First-principles data

crystal  system  theory  remark  result
Nb_4/h-BN monolayer  putative global minimum, unreacted with the surface  DFT (PBEsol)  the same calculation in r2SCAN+rVV10 missed its lab check; the program warned about an electronic state  binding energy per atom against free atoms (positive if bound) 4.58 eV
NbOI$_{2}$-type NbOCl$_{2}$ monolayer  under +2% biaxial strain, relaxed from a polar initial structure  HSE06 on r2SCAN+rVV10 geometries  not checked against measurements  valence band maximum relative to the vacuum above (at X) -6.664 eV; conduction band minimum relative to the vacuum above (at Y) -4.698 eV